First-principles data

Compound, System, Theory, Remark, Result
Si, "Au-Li pair (Au_Si–Liᵢ), charge 0, spin 1, about C3v symmetry, nucleus: Li with 9 Si at 2.47 to 2.76 Å and 1 Au at 2.48 Å, part of the defect, 2.48 Å from the atom with the most spin", r2SCAN on HSE06 geometries, the ground state is unsure, a_iso(⁷Li) -2.15 MHz; ⁷Li dipolar hyperfine coupling T (A∥ = a_iso + 2T) 0.11 MHz; CQ(⁷Li) 0.14 MHz; N↑ − N↓ in the atom's Voronoi cell 0.028 electrons
AlN, "Li-Mg pair (Li_Al–Mg_Al), charge -1, spin 1, about Cs symmetry, nucleus: Li with 4 N at 1.92 to 2.23 Å, part of the defect, 2.15 Å from the atom with the most spin", HSE06 hybrid DFT, -, a_iso(⁷Li) -3.87 MHz; ⁷Li dipolar hyperfine coupling T (A∥ = a_iso + 2T) -1.75 MHz; CQ(⁷Li) 0.39 MHz; asymmetry parameter of the electric-field-gradient (EFG) tensor 0.49; N↑ − N↓ in the atom's Voronoi cell 0.071 electrons; spin-up minus spin-down s occupation in the atom's PAW sphere -0.001 electrons
monoclinic Ga₂O₃, "Li-H pair (Li_Ga–Hᵢ), charge +1, spin 1, on the Ga site with 4 O at a mean 1.84 Å, about Cs symmetry, nucleus: Li with 4 O at 1.84 to 1.96 Å and 1 H at 2.11 Å, part of the defect, 1.88 Å from the atom with the most spin", HSE06 hybrid DFT, -, a_iso(⁷Li) -3.57 MHz; ⁷Li dipolar hyperfine coupling T (A∥ = a_iso + 2T) 1.54 MHz; CQ(⁷Li) 0.18 MHz; N↑ − N↓ in the atom's Voronoi cell -0.006 electrons; spin-up minus spin-down s occupation in the atom's PAW sphere -0.001 electrons; p-projected spin magnetization within the atom's PAW sphere -0.002 electrons
MgO, "Li-Sc pair (Li_Mg–Sc_Mg), charge +1, spin 1/2, about Cs symmetry, nucleus: Li with 6 O at 1.95 to 2.32 Å, part of the defect, 2.32 Å from the atom with the most spin", PBEsol on HSE06 geometries, "HSE06, which gave the structure, may spread the hole too far", a_iso(⁷Li) -2.05 MHz; ⁷Li dipolar hyperfine coupling T (A∥ = a_iso + 2T) 0.79 MHz; CQ(⁷Li) -0.04 MHz; N↑ − N↓ in the atom's Voronoi cell 0.001 electrons